Calculated properties

1. periclase (magnesium oxide), hafnium on the magnesium site, q = +1, spin S = 1/2: hybrid DFT (HSE06) distance between Hf and its 2 nearest O neighbours 2.08 angstrom, spring constant along the Hf–O axis for each of the 2 nearest O atoms 7.0 eV/Å², d(Hf–O) for the 3rd–6th nearest O atoms 2.16 angstrom, k_stretch(Hf–O) for the 3rd–6th nearest O 7.1 eV/Å²